Computed values

Ga3ScLa2 (#194) | DFT (r2SCAN) | formation energy: -0.65 eV per atom
Gd5Rb17O16 (#8) | DFT (r2SCAN) | formation energy: -2.00 eV per atom
Mo2W2Na3O13 (#139) | DFT (r2SCAN) | formation energy: -2.21 eV per atom
Sn2GaLa2 (#55) | DFT (r2SCAN) | formation energy: -0.79 eV per atom
Mn2YO4 (#2) | DFT (r2SCAN) | formation energy: -2.67 eV per atom
NaGaH4 (Cmcm) | DFT (r2SCAN) | formation energy: -0.16 eV per atom
ZnNaP (#129) | DFT (r2SCAN) | formation energy: -0.53 eV per atom
Ga2InLa2 (#127) | DFT (r2SCAN) | formation energy: -0.71 eV per atom